{"formula": "Na2Hf2O5", "sg": "C2/m", "case": "+1.5% uniaxial strain along [100]", "xc": "r2SCAN+D3(BJ)", "theoretical band gap [eV]": 4.08}
{"formula": "dialuminum trisulfide", "sg": "C2/m", "case": "on the lattice of Ga2S3", "xc": "rVV10", "remark": "without LO-TO splitting", "top optical phonon [cm-1]": 513}
{"formula": "ScTiCu4ZnAl", "sg": "P4/mmm", "xc": "PBEsol", "energy of formation [eV/atom]": -0.31}
{"formula": "Cs3YNb2O8", "sg": "P-3m1", "xc": "mTASK", "remark": "doubtful", "hole mass (harmonic mean over directions) [m_e]": 3.958}
{"formula": "NaCuHgGeSSe3", "sg": "P1", "xc": "HSE06", "theoretical smallest direct gap [eV]": 1.040, "hole mass (harmonic mean over directions) [m_e]": 0.442}
{"formula": "Al4AsSb3", "sg": "P3m1", "xc": "PBEsol", "lowest optical phonon at the zone centre (negative if imaginary) [cm⁻¹]": 40.38}
{"formula": "Ba2TlInSb2", "sg": "Cm", "xc": "PET-OMat-S+D3(BJ) (machine-learned potential)", "energy of formation [eV/atom]": -0.64}
{"formula": "lithium orthophosphate", "sg": "P-43m", "xc": "r2SCAN", "density [g/cm³]": 1.582, "mean distance to the nearest neighbour [Å]": 1.721, "lattice constant a [Å]": 4.953, "mean distance from the O site to its first shell of neighbours [Å]": 1.539, "experiment": "Li3PO4 (phase not stated): density 2.46 g/cm³ (crystal or theoretical maximum density)"}
{"formula": "Mg3BeN2O", "sg": "P4/mmm", "xc": "r2SCAN", "density [g/cm³]": 2.941, "mean distance to the nearest neighbour [Å]": 1.825, "lattice constant a [Å]": 3.070, "lattice constant c [Å]": 7.548, "mean distance from the Mg site to its first shell of neighbours [Å]": 2.167}
{"formula": "KC2O2", "sg": "C2/m", "xc": "LDA", "mean electronic relative permittivity": 2.537, "long-wavelength refractive index (mean over directions)": 1.593}
{"formula": "CsLi2Sb", "sg": "R-3m", "xc": "MACE-MPA-0+D3(BJ) (machine-learned potential)", "elastic constant C44 [GPa]": 6.94, "Poisson's ratio (Hill average)": 0.213, "longitudinal speed of sound in a polycrystal [km/s]": 3.385, "transverse speed of sound in a polycrystal [km/s]": 2.044, "elastic Debye temperature [K]": 215.2}
{"formula": "K2TlVSe4", "sg": "I-42m", "xc": "AM05", "theoretical smallest direct gap [eV]": 1.197}
{"formula": "BeCd3ZnTe5", "sg": "R3m", "xc": "PET-OMat-S (machine-learned potential)", "shear modulus (Hill average) [GPa]": 16.29, "Young's modulus (Hill average) [GPa]": 42.80, "elastic constant C11 [GPa]": 58.89, "elastic constant C12 [GPa]": 26.50, "elastic constant C13 [GPa]": 24.61, "elastic constant C33 [GPa]": 77.96}
{"formula": "ScIrSn", "sg": "F-43m", "xc": "mBEEF", "volume [Å³/atom]": 21.0}
{"formula": "HfZr3C2N2", "sg": "Pmmm", "xc": "optB86b-vdW", "remark": "doubtful: it includes the strain energy of another functional's geometry", "energy of formation [eV/atom]": -1.55}
{"formula": "CaZn4Se4Te", "sg": "Imm2", "case": "+4.5% shear strain between [100] and [010]", "xc": "AM05", "theoretical smallest direct gap [eV]": 1.043}
{"formula": "AlAgSeS", "sg": "P3m1", "xc": "AM05", "volume [Å³/atom]": 19.4}
{"formula": "MoPt", "sg": "Pmma", "xc": "PBEsol", "transverse speed of sound in a polycrystal [km/s]": 3.104, "elastic Debye temperature [K]": 418.8}
{"formula": "MoN2", "sg": "P63/mmc", "xc": "HSE06", "theoretical smallest direct gap [eV]": 1.593}
{"formula": "Mn2As7P", "sg": "P1", "xc": "r2SCAN", "energy of formation [eV/atom]": -0.08}
{"formula": "LaZnGe", "sg": "Imma", "xc": "MACE-MPA-0 (machine-learned potential)", "volume [Å³/atom]": 23.8}
{"formula": "MgScCo2Ni2", "sg": "Imm2", "xc": "PBEsol", "energy of mixing from MgScNi4 and MgScCo4 in the F-43m structure [meV/atom]": 20.02, "Poisson's ratio (Hill average)": 0.285, "longitudinal speed of sound in a polycrystal [km/s]": 6.167, "transverse speed of sound in a polycrystal [km/s]": 3.384, "elastic Debye temperature [K]": 479.7}
{"formula": "NiAu2Zn3", "sg": "P4/mmm", "xc": "PBEsol", "remark": "doubtful", "Drude plasma energy (mean over directions) [eV]": 7.539, "Drude plasma energy (in the basal plane) [eV]": 7.868}
{"formula": "CsNaSe", "sg": "P-6m2", "xc": "PET-OMAD-S (machine-learned potential)", "remark": "without LO-TO splitting", "top optical phonon [cm-1]": 205}
{"formula": "RbHI2", "sg": "C2/c", "case": "on the lattice of CsHI2", "xc": "DD-r2SCANH", "theoretical smallest direct gap [eV]": 6.454}
{"formula": "Y4AsP2Se", "sg": "P2/m", "case": "+0.75% biaxial strain in the (001) plane", "xc": "PBEsol", "density of states within about 0.2 eV of the Fermi level [states/eV per atom]": 0.211, "energy relative to the unstrained cell [meV/atom]": 1.246, "mean in-plane stress, positive in tension [GPa]": 1.169}
{"formula": "Nb7Mo", "sg": "I4/mmm", "xc": "GFN1-xTB (tight binding)", "remark": "without LO-TO splitting", "top optical phonon [cm-1]": 176}
{"formula": "Sn2GeSi2", "sg": "R-3m", "xc": "optB86b-vdW", "density of states within about 0.2 eV of the Fermi level [states/eV per atom]": 0.113}
{"formula": "CaAgZnSi2", "sg": "I-4m2", "case": "+3% biaxial strain in the (001) plane", "xc": "PBEsol", "density of states within about 0.2 eV of the Fermi level [states/eV per atom]": 0.230, "mean in-plane stress, positive in tension [GPa]": 4.001}
{"formula": "TaNb5N6", "sg": "P-62m", "xc": "HSE06", "volume [Å³/atom]": 10.5}
{"formula": "TiNbMo6", "sg": "Amm2", "xc": "r2SCAN", "density of states within about 0.2 eV of the Fermi level [states/eV per atom]": 0.557}
{"formula": "IrAuIn2", "sg": "Pmmm", "xc": "r2SCAN+SOC", "energy of formation [eV/atom]": -0.09}